First-principles data

ωB97M-V//ωB97X-D3(BJ) predicts that gaseous AlMe(NiPr2)⁺ (cation of: (diisopropylamido)(methyl)aluminium) has a ground-state spin multiplicity of 1.

r²SCAN-D4//ωB97X-D3(BJ) predicts that the gas-phase dissociative ionization e⁻ + Mg(NH2)(NEtMe) → Mg(NH2)⁺ + NEtMe + 2 e⁻ (remark: not checked against measurements) has a thermochemical threshold energy at 0 K of 9.87 eV.

RPBE + transition-state theory with a kT/h prefactor predicts that a Ga dangling bond (backed by three N) near the interface of SiO2 on the polar faces of GaN (0.7 Å into the GaN from interface 1, the Ga face, (0001), of GaN against SiO2, total charge 0, reaction: Ga-H → bare Ga + H on a nearby anion) (remark: one path at one site in one model; not checked against measurements) has a log10 of the zero-point-corrected forward rate per second (at 125 °C) of -4.5 and a log10 of the zero-point-corrected forward rate per second (at 400 °C) of 2.8.

ωB97X-D3(BJ) gives gaseous ZnH(NEtMe)⁻ (doublet, anion of: (ethylmethylamido)hydridozinc) (remark: the ion is at best metastable) a Hirshfeld charge on the Zn atom of -0.14 e, a Hirshfeld charge on the lone H on the central Zn of -0.25 e, a Hirshfeld charge on the ethylmethylamido ligand of -0.61 e, a Hirshfeld spin population on the Zn atom of 0.76, a Hirshfeld spin population on the lone H on the central Zn of 0.08 and a Hirshfeld spin population on the ethylmethylamido ligand of 0.16.

r2SCAN predicts that an In atom (bonded to 6 O; to 5 O without the defect; 1.85 Å from the defect) at an O vacancy (charge +2; the missing O was bonded to 2 In, 1 Ga and 1 Zn; nearest metals In at 1.9 Å, Zn at 2.0 Å, Ga at 2.4 Å, In at 2.6 Å and Zn at 3.2 Å) in a-In–Ga–Zn–O with cation ratio In:Ga:Zn = 1:1:4 (remark: not checked against measurements; a learned potential made the glass; without the cell's charged background, about 0.2 eV higher per unit of positive charge; with the core hole its sign may differ) has an initial-state In 1s binding-energy shift (relative to its element's mean in the defect-free film) of 0.27 eV and an initial-state In 1s binding-energy shift (relative to the same atom without the defect) of 0.28 eV.

LC-ωPBE-D3(BJ)/SMD//B3LYP-D4 predicts that aqueous-phase Si–F bond breaking induced by the OH⁻ ion in Si(SiH3)3–F (model cluster for halogen-etched silicon) (6 further explicit waters, etchant at 1 mol/L, associative path) (remark: this method missed its lab check; the change with temperature is unreliable; rough, as its top isn't a saddle) has a log10 of the Eyring rate per bond in s⁻¹ (80 °C, 1 mol/L of etchant) of 8.0.

transition-state theory on HSE06-D3(BJ)//r²SCAN+rVV10 gives HfCl4 adsorbed on a full inhibitor layer of benzenethiol (bound by PhSH + OH* → C6H5S* + H2O; 4.2 per nm²) on a-HfO2 with a surface OH coverage of 6.7 per nm² (1.19 nm² cell) (remark: not checked against measurements; one patch of a glass that a learned potential made; with estimated vibrations) a log10 of the rate constant of molecular desorption in s⁻¹ (150 °C) of 10.1, a log10 of the rate constant of molecular desorption in s⁻¹ (250 °C) of 11.7 and a log10 of the rate constant of molecular desorption in s⁻¹ (350 °C) of 12.7.

HSE06 gives the Mn_{i} defect in zinc-blende Si0.5Ge0.5 (an ordered alloy, net spin 5 μB at charge +2 and 4 μB at charge +1) (remark: the carrier changes its orbital on the way; such barriers missed their lab check, and real ones can be far lower) a Marcus capture barrier (electron capture at charge +2) of 1.10 eV, a classical capture barrier from the configuration-coordinate curves (hole capture at charge +1) of 0.19 eV and a Marcus capture barrier (hole capture at charge +1) of 0.21 eV.

PBEsol ΔSCF on HSE06 geometries gives an Al atom (bonded to 5 O at 1.76 to 2.00 Å; 5.4 Å into the amorphous Al2O3 from the interface) in a stack of Al2O3-on-In0.5Ga0.5As heterostructure with (110) substrate orientation (remark: atoms' shifts narrowly missed their lab check; one small model of the interface; the alloy is an ordered stand-in; the frozen core made Al's shifts 12% off in test molecules) a core-level Al 2p binding-energy shift (relative to the mean line inside the amorphous Al2O3) of -0.20 eV, an initial-state part of the Al 2p shift (relative to the mean line inside the amorphous Al2O3) of -0.22 eV and a final-state (screening) part of the Al 2p shift (relative to the mean line inside the amorphous Al2O3) of 0.02 eV.

HSE06+rVV10 on r²SCAN+rVV10 geometries predicts that one Re atom on free-standing monolayer 1T-HfS2 with two S vacancies, one in each face and as close as they can be (remark: the same calculation in r2SCAN+rVV10 missed its lab check) has an energy relative to an adatom on the pristine sheet (at its deepest site) of -1.88 eV and an energy relative to an adatom on the pristine sheet (at the transition state for passing through) of -0.34 eV.

rev-vdW-DF2 gives a substitutional Ni atom in the top layer of Cu(100) (remark: this method missed its lab check on pure metals; run without spin, though it may be magnetic) a substitution energy (Ni taken from ferromagnetic solid Ni, Cu returned to solid Cu) of 0.36 eV and a segregation energy (from the like site 5.4 Å deep, negative if this site is favored) of 0.39 eV.

optB88-vdW//rev-vdW-DF2 predicts that cleavage of chlorine from surface-bound Ta(CH3)3Cl2, with Ta(CH3)3Cl and Cl both staying adsorbed, on TaSi2(10-12) terminated by silicon (remark: this method puts whole depositions too far uphill) has a reaction energy (each species adsorbed separately) of -0.11 eV.